First-principles data

Q: What does r2SCAN+rVV10 give for a film of β′-NbRu(101) on orthorhombic BeSiN$_2$(010) (remark: this method failed a lab check: work of separation)?
A: The work of separation is 2.85 J/m².